Calculated properties

According to optB88-vdW, trigonal TaGeSi (space group P3212) (remark: doubtful: it includes the strain energy of another functional's geometry) has an energy of formation of -0.21 eV per atom.

At the PBEsol level, tetragonal KNi2Se2 (potassium nickel selenide) (space group I4/mmm) shows a density of states within about 0.4 eV of the Fermi level of 1.089 states/eV per atom.

At the r2SCAN level, the CuPt-ordered Ga0.5Al0.5As(11-20) surface (film thickness 16.0 Å) shows an ionization potential of 5.41 eV.

According to PBEsol, the (11-20) face of rhombohedral YScIn2N4 (yttrium scandium indium nitride) (space group R-3m) (film thickness 6.7 Å) has an electron affinity of 3.79 eV.